Calculated properties

We ran r²SCAN+rVV10 on wurtzite GaN co-doped with Ca (8.33% of cation sites) and Zr (8.33% of cation sites) (fully relaxed, single Ga₄₀Ca₄Zr₄N₄₈ SQS) and found that its calculated density is 5.712 g/cm^3, its effective polar phonon frequency normal to the c axis is 523 cm^-1 and its effective frequency of polar phonons polarised along c is 471 cm^-1. When the gas-phase oxidative addition Ru(cymene) + H2O → RuH(cymene)(OH) (cymene: p-cymene) is calculated with ωB97M-V//ωB97X-D3(BJ) (ωB97X-V for some structures) (remark: this method missed its lab check on activation energies), the activation enthalpy at 298 K relative to the separated reactants on the triplet surface is 37.3 kJ mol⁻¹. We ran ωB97M-V//PBE0-D3(BJ) on the gas-phase reaction N2H4 → NHNH + H2 (remark: not checked against measurements) and found that its reaction enthalpy at 298 K is 112.2 kJ mol⁻¹. We ran ωB97M-V/SMD//B3LYP-D4 on the cleavage of the Ge–O bond by aqueous HF₂⁻ in the GeH₂(SiH₃)-OH cluster model of SiGe (plus 3 explicit H2O, etchant conc. 1 M, proceeding associatively) (remark: this method missed its lab check) and found that its Gibbs energy of activation at 25 °C taken as the largest increase from the reactants or any preceding minimum is 50.3 kJ mol⁻¹, its log₁₀(k_TST/s⁻¹) per bond (25 °C, [etchant] = 1 M) is 4.0 and its base-10 logarithm of the second-order rate constant per bond in L/(mol·s) from the Eyring equation at 25 °C and infinite dilution is 4.0. We ran HSE06 hybrid DFT on interstitial O in beta-Si3N4 (P63/m) (charge +1, spin 1/2, about C1 symmetry, nucleus: O with 1 N at 1.30 Å and 1 Si at 1.66 Å, part of the defect, 1.3 Å from the atom with the most spin) and found that its Np↑ − Np↓ in the atom's PAW sphere is 0.178 electrons. We ran LAK with a full core hole on r²SCAN geometries on an O atom (neighbours Ga at 1.85 Å (which has 4 O), Ga at 1.99 Å (5 O), In at 2.24 Å (6 O), In at 2.47 Å (6 O); 2.54 Å from the defect) at an O vacancy (charge +2; the missing O was bonded to 1 In and 2 Ga; nearest metals Ga at 2.1 Å, In at 2.4 Å, Ga at 2.5 Å, Ga at 3.2 Å and Ga at 3.4 Å) in amorphous 1:2:1 indium-gallium-zinc oxide (convolved with a 1 eV broadening function, energies calibrated on the observed peak of ZnO) (remark: not checked against measurements; a learned potential made the glass) and found that its O K-edge XAS peak cross-section (1st of 2 peaks) is 1.09 Mb and its peak absorption cross section at the oxygen K edge (2nd peak out of 2) is 0.69 Mb. We ran r2SCAN meta-GGA on the full screw dislocation in GaSb (F4̄3m) (Burgers vector 1/2⟨110⟩, line along ⟨110⟩, core structure: glide set, reconstructed with a double period, dipole array with cores 21 Å apart) (remark: the same calculation in HSE06 missed its lab check) and found that its highest occupied level relative to the bulk VBM (bulk band gap 0.42 eV) is 0.08 eV and its LUMO energy above the bulk valence-band edge, with a bulk bandgap of 0.42 eV is 0.32 eV. We ran rev-vdW-DF2 on a bilayer of WSSe (S-W-Se from the bottom) on MoSSe (Se-Mo-S from the bottom) sliding from AbA BaB to AbA CbC stacking (sites lettered from the bottom, anions in capitals, strained to a common lattice) (remark: not checked against measurements) and found that its in-plane lattice parameter a is 3.231 Å, its change in electrostatic potential difference across the slab (vacuum above minus vacuum below) is 4.2 mV and its out-of-plane 2D switchable polarisation (magnitude of ΔPz/2) is 0.019 pC/m. When the gas-phase dissociative electron attachment e⁻ + SiH3(NHMe) → SiH3⁻ + NHMe is calculated with r²SCAN-D4//ωB97X-D3(BJ) (remark: not checked against measurements), the thermodynamic energy threshold E_thr at 0 K is 2.46 eV. We ran transition-state theory on r²SCAN+rVV10 on the reaction Hf(MeCp)2Me(OMe) → C14H19HfO* + H* (by C-H scission; Hf(MeCp)2Me(OMe) = methoxo(methyl)bis(methylcyclopentadienyl)hafnium) at a full inhibitor layer of butylphosphonic acid (bound by BuPO3H2 → PC4H10O3* + ½ H2; 5.7 per nm²) on clean ruthenium (0001) surface (1.57 nm² supercell, gas pressure 10 Pa) (remark: not checked against measurements; a surface atom is drawn up, over an unknown barrier; from a constrained structure, not a true saddle; the final products' energy is unknown; the reference layer relaxed to a lower form; with estimated vibrations) and found that its log10 of the net rate per site in s⁻¹ at 150 °C, for this reaction in the absence of competing ones is -90.5, its log10 of the net rate per site in s⁻¹ at 250 °C, for this reaction in the absence of competing ones is -74.1 and its log10 of the net rate per site in s⁻¹ at 350 °C, for this reaction in the absence of competing ones is -62.9. When a freestanding 3.04-nm-thick (100)-oriented thin film of Rh (Fm3̄m) (16 ML thick) is calculated with RPBE on rescaled r²SCAN geometries (remark: not checked against measurements), the formation energy per atom relative to the parent bulk crystal at 0 K is 0.122 eV/atom and the surface excess energy based on nominal area at 0 K is 2.10 J m⁻². We ran r²SCAN+rVV10 on HfCl4 adsorbed on a full inhibitor layer of ethanol (bound by EtOH → C2H5O* + ½ H2; 4.7 per nm²) on clean copper (111) surface (1.48 nm² supercell) and found that its shortest hafnium–hydrogen distance, from the molecule to an inhibitor is 3.22 Å, its Hf height of the precursor above the pristine layer's top heavy atom is 3.3 Å and its net QTAIM (Bader) charge of the adsorbed species is 0.00 e. We ran RPBE//r²SCAN+rVV10 on the reaction Ge2H6(g) → GeH3* + GeH3* (dissociative adsorption) at two bonded surface atoms (bare Ge and bare Ge) on otherwise hydrogen-terminated Ge(110) surface (1.36 nm² surface cell) (remark: not checked against measurements) and found that its adsorption energy before reaction (negative if bound) is 0.22 eV and its E_rxn at the most stable site found (product vs. separated reactants) is -0.79 eV. When H_i in a-Ga-Zn-O (Ga:Zn = 2:1) (charge +1, H bonded to an O whose Ga neighbours lie at 1.90 and 1.93 Å, next O at 1.66 Å from the H) is calculated with r2SCAN meta-GGA (remark: a learned potential made the glass; this method's wavenumbers just missed their lab check), the harmonic vibrational frequency of the O-H stretch is 3017 cm^-1, the O–H bond length is 1.000 Å and the Bader charge of H is 0.63 e. When cobalt replacing silicon in PtSi (Pnma) is calculated with RPBE (remark: not checked against measurements; the crystal distorts easily, so it may depend on the cell), the defect formation energy relative to the lowest-energy Co site at the Pt-rich limit where a native defect becomes spontaneous is 1.46 eV, the defect formation energy relative to the lowest-energy Co site at the Si-rich limit where a native defect becomes spontaneous is 2.62 eV and the defect formation energy relative to the lowest-energy Co site, with chemical potentials halfway between their extremes is 2.04 eV. We ran detailed balance with unit sticking on optB88-vdW//rev-vdW-DF2 on SiCl4 adsorbed on Co(0001) (remark: the same calculation in rev-vdW-DF2 missed its lab check on binding energies) and found that its common logarithm of the desorption rate coefficient k_des in s⁻¹ at 200 °C is 10.4, its common logarithm of the desorption rate coefficient k_des in s⁻¹ at 300 °C is 11.2 and its common logarithm of the desorption rate coefficient k_des in s⁻¹ at 400 °C is 11.7.